{"compound": "wurtzite aluminum nitride", "space_group": "#186", "system": "B–Ca complex (B_Al–Ca_Al), charge 0, spin 1/2, about Cs symmetry, nucleus: Al with 4 N at 1.87 to 1.92 Å, 1.92 Å from the atom with the most spin", "method": "HSE06", "²⁷Al quadrupolar coupling constant [MHz]": 5.26, "asymmetry parameter η": 0.08, "Voronoi atomic spin population ρ [electrons]": 0.002, "PAW-sphere s spin population of the atom [electrons]": -0.003, "p contribution to the site's PAW-sphere spin magnetisation [electrons]": -0.005, "integrated d spin density inside the atomic PAW sphere [electrons]": 0.004}
{"compound": "α-alumina", "system": "Sc at the Al position (Sc_Al), charge -1, spin 1/2, about C1 symmetry, nucleus: Al with 6 O at 1.84 to 2.00 Å, 2.84 Å from the atom with the most spin, mean of 2 alike", "method": "PBEsol on HSE06 geometries", "²⁷Al quadrupolar coupling constant [MHz]": 2.12, "Voronoi atomic spin population ρ [electrons]": 0.005}